| Crystal | Case | Method | Remark | Result |
|---|---|---|---|---|
| amorphous Si2N2O terminated with 1.7 NH2, 3.4 OH and 3.4 NH per nm² | surface O atom (bonded to Si, and to Al of the adsorbate; accepting an H bond from N; 0.4 Å below the adsorbate-free surface's top heavy atom) beside intact adsorbed AlCl3, coverage 0.85 × 10¹⁴ cm⁻² | PBEsol ΔSCF on r2SCAN+rVV10 geometries | its lab check passed, but had no case like this; one small patch, and a learned potential made the glass; the surface is metastable, as it has a lower form; a bond of the surface opens | binding energy E_b of the oxygen 1s level with respect to the vacuum level of the surface without adsorbates (calibrated to one measured line) 535.85 eV; O 1s relative binding energy (substrate line set to zero) -0.49 eV |
| anatase TiO2(001) hydroxylated to 4.7 terminal OH groups/nm² | O atom (in C11H19O2Ti; bonded to C and Ti) of the adsorbed product of the step O-Ti(C5Me5)(OMe)2* + H2O → O-Ti(C5Me5)(OH)(OMe)* + MeOH (earlier: Ti(C5Me5)(OMe)3 binds at O-H and loses OMe as MeOH), coverage 0.78 × 10¹⁴ cm⁻² | r2SCAN ΔSCF on r2SCAN+rVV10 geometries | its lab check passed, but had no case like this; the real surface's full reconstruction is left out; the product may have lower forms | binding energy E_b of the oxygen 1s level with respect to the vacuum level of the surface without adsorbates (calibrated to one measured line) 536.93 eV; O 1s relative binding energy (substrate line set to zero) 1.28 eV; O 1s core-level shift excluding final-state screening, relative to the same line of the substrate 0.36 eV; O 1s XPS shift due to final-state effects, measured from the substrate's own peak 0.92 eV |
| amorphous Ta2O5 between TiN(001) electrodes with 5.2 more O per nm² | O atom (bonded to 1 Ti at 1.84 Å and 1 Ta at 1.92 Å with an angle of 153°; 3.5 Å from the defect's centre; 2.0 Å into the amorphous Ta2O5 from the electrode's outer plane) at interstitial H (2.4 Å into the amorphous Ta2O5 from the electrode's outer plane) in a stack | PBEsol ΔSCF on r2SCAN geometries | atoms' shifts narrowly missed their lab check; one small model of the interface; the oxide's binding energies are probably too high | O 1s CEBE (zero at E_F, scale calibrated to one measured line) 530.10 eV |
| hydroxylated (-111) surface of monoclinic ZrO2 with 4.5 bridging OH groups per nm² | surface O atom (bonded to Zr, and to Ta of the adsorbate; 0.3 Å above the adsorbate-free surface's top heavy atom) beside the adsorbed product of the step O-H* + TaCl5 → O-TaCl4* + HCl, coverage 0.75 × 10¹⁴ cm⁻² | PBEsol ΔSCF on r2SCAN+rVV10 geometries | its lab check passed, but had no case like this; the product may have lower forms | binding energy E_b of the oxygen 1s level with respect to the vacuum level of the surface without adsorbates (calibrated to one measured line) 535.28 eV; O 1s relative binding energy (substrate line set to zero) 0.45 eV |
| amorphous SiO2 with 4.1 OH per nm² | surface O atom (bonded to Si, and to Ru of the adsorbate; 0.5 Å below the adsorbate-free surface's top heavy atom; one of 2 alike) beside the adsorbed product of the step O-H* + O-Ru(C5H5)* → (O)2Ru* + CpH (earlier: RuCp2 binds at O-H and loses Cp as CpH), coverage 0.69 per nm² | HSE06 ΔSCF on r2SCAN+rVV10 geometries | its lab check passed, but had no case like this; one small patch, and a learned potential made the glass; the surface is metastable, as it has a lower form; the product may have lower forms | binding energy E_b of the oxygen 1s level with respect to the vacuum level of the surface without adsorbates (calibrated to one measured line) 536.97 eV; O 1s relative binding energy (substrate line set to zero) -1.20 eV |
| hydroxylated (0001) surface of wurtzite ZnO with 5.6 bridging OH groups per nm² | surface O atom (bonded to H and 3 Zn; 0.1 Å above the adsorbate-free surface's top heavy atom) beside intact adsorbed iPrOH, coverage 0.92 × 10¹⁴ cm⁻² | r2SCAN ΔSCF on r2SCAN+rVV10 geometries | the slab has an unscreened polarization field; the slab's own field lowers the top's lines by roughly 0.2 eV against the substrate's; at best metastable, as a reacted form is lower; a bond of the surface opens | binding energy E_b of the oxygen 1s level with respect to the vacuum level of the surface without adsorbates (calibrated to one measured line) 534.45 eV; O 1s relative binding energy (substrate line set to zero) 1.18 eV; O 1s core-level shift excluding final-state screening, relative to the same line of the substrate 0.14 eV |
| hydroxylated m-HfO2(-111) with 2.3 terminal OH, 2.3 bridging OH and 2.3 H2O per nm² | surface O atom (bonded to H and Hf, and to Al of the adsorbate; 0.2 Å below the adsorbate-free surface's top heavy atom) beside the adsorbed product of the step O-H* + AlMe2(OiPr) → O-AlMe(OiPr)* + CH4, coverage 0.76 × 10¹⁴ cm⁻² | HSE06 ΔSCF on r2SCAN+rVV10 geometries | its lab check passed, but had no case like this; the product may have lower forms | binding energy E_b of the oxygen 1s level with respect to the vacuum level of the surface without adsorbates (calibrated to one measured line) 537.30 eV; O 1s relative binding energy (substrate line set to zero) 2.58 eV |
| clean p(2×2)-reconstructed Si0.5Ge0.5(100) surface with asymmetric dimers | O atom (bonded to C) of intact adsorbed CO, coverage 0.82 × 10¹⁴ cm⁻² | r2SCAN ΔSCF on r2SCAN+rVV10 geometries | one random arrangement of the alloy; less sure, as electrons probably drifted into a level that the hole pulls down | binding energy E_b of the oxygen 1s level with respect to the vacuum level of the surface without adsorbates (calibrated to one measured line) 538.28 eV |
| pristine ruthenium (0001) substrate | O atom (bonded to C) of intact adsorbed COS, coverage 0.99 × 10¹⁴ cm⁻² | PBEsol ΔSCF on r2SCAN+rVV10 geometries | its lab check passed, but had no case like this; at best metastable, as a reacted form is lower | binding energy of the O 1s photoemission line (zero at the Fermi level, calibrated using one measured line) 532.71 eV |
| hydroxylated hexagonal La2O3(0001), with 10.0 OH per nm² | surface O atom (bonded to 2 La, and to Ti of the adsorbate; 0.1 Å below the adsorbate-free surface's top heavy atom) beside the adsorbed product of the step O-H* + Ti(NMe2)4 → O-Ti(NMe2)3* + HNMe2, coverage 0.83 per nm² | r2SCAN ΔSCF on r2SCAN+rVV10 geometries | its lab check passed, but had no case like this; one of several forms of this termination; the surface is metastable, as it has a lower form; the product may have lower forms; a little less sure, as it converged slowly | binding energy E_b of the oxygen 1s level with respect to the vacuum level of the surface without adsorbates (calibrated to one measured line) 532.88 eV |
| bare θ-TaN(0001), ending in Ta | O atom (bonded to 3 Ta of the surface) of reacted acetic acid (split into C2H3O (on Ta), O (on Ta) and H (on Ta)), coverage 1.12 × 10¹⁴ cm⁻² | r2SCAN ΔSCF on r2SCAN+rVV10 geometries | its lab check passed, but had no case like this; the surface is metastable, as it has a lower form; other products may be lower | binding energy of the O 1s photoemission line (zero at the Fermi level, calibrated using one measured line) 530.46 eV |
| bare β-Ga2O3(010) | surface O atom (bonded to Ga, and to Si of the adsorbate; 1.2 Å above the adsorbate-free surface's top heavy atom) beside reacted Si2Cl6 (split into Cl4Si2 (on O) and 2 × Cl (on Ga)), coverage 0.73 per nm² | HSE06 ΔSCF on r2SCAN+rVV10 geometries | its lab check passed, but had no case like this; the surface is metastable, as it has a lower form; other products may be lower | binding energy E_b of the oxygen 1s level with respect to the vacuum level of the surface without adsorbates (calibrated to one measured line) 536.47 eV; O 1s relative binding energy (substrate line set to zero) 0.18 eV |
| bare zinc-blende ZnS(110) | O atom (bonded to H and C, and to Zn of the surface; donating an H bond to S) of intact adsorbed EtOH, coverage 0.82 × 10¹⁴ cm⁻² | PBEsol ΔSCF on r2SCAN+rVV10 geometries | its lab check passed, but had no case like this | binding energy E_b of the oxygen 1s level with respect to the vacuum level of the surface without adsorbates (calibrated to one measured line) 538.65 eV |
| pristine copper (100) substrate | O atom (bonded to 2 O) of intact adsorbed O3, coverage 0.99 × 10¹⁴ cm⁻² | PBEsol ΔSCF on r2SCAN+rVV10 geometries | at best metastable, as a reacted form is lower | binding energy of the O 1s photoemission line (zero at the Fermi level, calibrated using one measured line) 532.37 eV |
| pristine Cu2O(111) | O atom (bonded to C; one of 5 alike) of intact adsorbed Mo(CO)6, coverage 0.81 × 10¹⁴ cm⁻² | HSE06 ΔSCF on r2SCAN+rVV10 geometries | its lab check passed, but had no case like this; another termination may be more stable; the surface is metastable, as it has a lower form; partly dissociated, with a bond stretched by over 18%; includes a rearrangement of the slab; a bond of the surface opens; less sure, as electrons probably drifted into a level that the hole pulls down | binding energy E_b of the oxygen 1s level with respect to the vacuum level of the surface without adsorbates (calibrated to one measured line) 538.61 eV; O 1s relative binding energy (substrate line set to zero) 2.94 eV |
| amorphous SiO2 capacitor with Mo(110) electrodes and 1.8 excess O atoms per nm² | O atom (bonded to 2 Si at 1.62 Å with an angle of 126°; 3.4 Å from the defect's centre; 4.2 Å into the amorphous SiO2 from the electrode's outer plane) at interstitial F (1.7 Å into the amorphous SiO2 from the electrode's outer plane) in a stack | LAK ΔSCF on r2SCAN geometries | atoms' shifts narrowly missed their lab check; one small model of the interface; the stack has a lower, rebuilt form; the oxide's binding energies are probably too high | O 1s CEBE (zero at E_F, scale calibrated to one measured line) 532.48 eV |
| pristine tungsten (110) substrate | O atom (bonded to C, and to 2 W of the surface; one of 2 alike) of intact adsorbed CoCp(CO)2, coverage 0.88 × 10¹⁴ cm⁻² | RPBE ΔSCF on r2SCAN+rVV10 geometries | its lab check passed, but had no case like this; at best metastable, as a reacted form is lower | binding energy of the O 1s photoemission line (zero at the Fermi level, calibrated using one measured line) 531.33 eV |
| pristine (001) facet of C54-type TiSi2 | O atom (bonded to C and Si, and to Ti of the surface; one of 2 alike) of intact adsorbed Si(OEt)4, coverage 0.64 × 10¹⁴ cm⁻² | r2SCAN ΔSCF on r2SCAN+rVV10 geometries | its lab check passed, but had no case like this; the thin slab distorts; the surface is metastable, as it has a lower form | binding energy of the O 1s photoemission line (zero at the Fermi level, calibrated using one measured line) 531.74 eV |
| TiN(001)/a-Al2O3/TiN(001) stack | added O atom (bonded to 2 Al at 1.86 to 1.91 Å and 1 Ti at 1.97 Å; 1.9 Å into the amorphous Al2O3 from the electrode's outer plane) at interstitial O (1.9 Å into the amorphous Al2O3 from the electrode's outer plane) in a stack | r2SCAN ΔSCF | atoms' shifts narrowly missed their lab check; one small model of the interface; the stack has a lower, rebuilt form; includes a wider rearrangement of the stack; the oxide's binding energies are probably too high | O 1s CEBE (zero at E_F, scale calibrated to one measured line) 530.58 eV |
| pristine RuAl(110) | O atom (bonded to C; O-C 1.18 Å; one of 2 alike) of intact adsorbed dicobalt hexacarbonyl tert-butylacetylene, coverage 1.00 × 10¹⁴ cm⁻² | RPBE ΔSCF on r2SCAN+rVV10 geometries | its lab check passed, but had no case like this; partly dissociated, with a bond stretched by over 18%; at best metastable, as a reacted form is lower | binding energy of the O 1s photoemission line (zero at the Fermi level, calibrated using one measured line) 530.76 eV |
| hydroxylated rutile SnO2(110) (OH_t 4.7 nm⁻², OH_br 4.7 nm⁻²) | O atom (in C2H5O; bonded to C, and to Sn of the surface; accepting 2 H bonds from O) of the adsorbed product of the step OH* + EtOH → OEt* + H2O, coverage 0.78 × 10¹⁴ cm⁻² | HSE06 ΔSCF on r2SCAN+rVV10 geometries | its lab check passed, but had no case like this; the product may have lower forms | binding energy E_b of the oxygen 1s level with respect to the vacuum level of the surface without adsorbates (calibrated to one measured line) 536.20 eV; O 1s relative binding energy (substrate line set to zero) 0.16 eV |
| MIM structure with a monoclinic ZrO2(010) dielectric, TiN(001) electrodes and 5.5 × 10¹⁴ cm⁻² of excess O | O atom (bonded to 2 Ti at 1.94 to 2.07 Å and 1 Zr at 2.01 Å; 2.7 Å from the defect's centre; 1.7 Å into the monoclinic ZrO2(010) from the electrode's outer plane) at F on O's site (2.0 Å into the monoclinic ZrO2(010) from the electrode's outer plane) in a stack | PBEsol ΔSCF on r2SCAN geometries | atoms' shifts narrowly missed their lab check; one small model of the interface; the oxide's binding energies are probably too high | O 1s CEBE (zero at E_F, scale calibrated to one measured line) 529.97 eV |
| hydroxyl-terminated α-Al2O3(0001) at a bridging OH coverage of 15.3 nm⁻² | O atom (in a molecule with no bond to the surface; bonded to P; accepting 2 H bonds from O) of intact adsorbed BuPO3H2, coverage 0.73 × 10¹⁴ cm⁻² | r2SCAN ΔSCF on r2SCAN+rVV10 geometries | its lab check passed, but had no case like this | binding energy E_b of the oxygen 1s level with respect to the vacuum level of the surface without adsorbates (calibrated to one measured line) 535.22 eV; O 1s relative binding energy (substrate line set to zero) 0.98 eV; O 1s core-level shift excluding final-state screening, relative to the same line of the substrate 0.59 eV; O 1s XPS shift due to final-state effects, measured from the substrate's own peak 0.39 eV |
| pristine aluminum (111) substrate | O atom (in C5H7O2; bonded to C, and to Al of the surface; one of 2 alike) of the adsorbed product of the step Cu(acac)2 → Cu(acac)* + acac*, coverage 0.91 × 10¹⁴ cm⁻² | RPBE ΔSCF on r2SCAN+rVV10 geometries | its lab check passed, but had no case like this; the product may have lower forms | binding energy of the O 1s photoemission line (zero at the Fermi level, calibrated using one measured line) 531.65 eV |